- Bi<sub>2</sub>Te (P-3m1): HSE06 hybrid DFT net magnetic moment μ 0.00 μB/atom
- Ag<sub>2</sub>AlBSe<sub>4</sub> (I-4): r2SCAN meta-GGA net magnetic moment μ 0.00 μB/atom
- Sc<sub>6</sub>N<sub>5</sub> (C2/m): r2SCAN meta-GGA net magnetic moment μ 0.00 μB/atom
- MgFeBr4 (R-3m): r2SCAN+U (remark: the magnetic order is undecided) net magnetic moment μ 0.67 μB/atom
- Co<sub>5</sub>B<sub>2</sub>P (I4/mcm): r2SCAN meta-GGA net magnetic moment μ 0.72 μB/atom
- Zn2SnSiAs4 (I-4): r2SCAN meta-GGA net magnetic moment μ 0.00 μB/atom
- Pd<sub>4</sub>Ga<sub>3</sub>Ge (R3): revTPSS net magnetic moment μ 0.00 μB/atom
- BaTeO<sub>4</sub> (P2<sub>1</sub>/c): r2SCAN meta-GGA net magnetic moment μ 0.00 μB/atom
- TlSnSe<sub>3</sub> (P-1): r2SCAN+rVV10 net magnetic moment μ 0.00 μB/atom
- Ca<sub>3</sub>ZnSi<sub>2</sub> (Pnma): r2SCAN meta-GGA net magnetic moment μ 0.00 μB/atom
- Tb<sub>7</sub>Cu<sub>2</sub>Te<sub>2</sub> (Imm2): HSE06 hybrid DFT (remark: 4f moments left out; the magnetic order is undecided) net magnetic moment μ 0.14 μB/atom
- C15 HfW<sub>2</sub>: r2SCAN+rVV10 net magnetic moment μ 0.00 μB/atom
- Hg<sub>2</sub>ZnS<sub>3</sub> (Imm2): r2SCAN meta-GGA net magnetic moment μ 0.00 μB/atom
- Th2SeI2 (R-3m): r2SCAN+D4 net magnetic moment μ 0.00 μB/atom
- Y<sub>4</sub>NiGa<sub>3</sub> (Pmm2): r2SCAN meta-GGA net magnetic moment μ 0.04 μB/atom
- ordered Mg<sub>0.25</sub>Hg<sub>0.25</sub>Zn<sub>0.5</sub>S (I-4): r2SCAN meta-GGA net magnetic moment μ 0.00 μB/atom